First-principles data

Ti$_3$Nb$_2$Cr$_2$ [C2/m] / r²SCAN / average nearest-neighbor distance at the 14-coordinate Cr site: 2.866 Å